Computed values

## HfSn (R-3m)
GGA-PBEsol results
formation enthalpy: -0.2 eV atom⁻¹

## tetragonal ZrOS (P4/nmm, #129)
MACE-MPA-0 (machine-learned potential) results
formation enthalpy: -2.5 eV atom⁻¹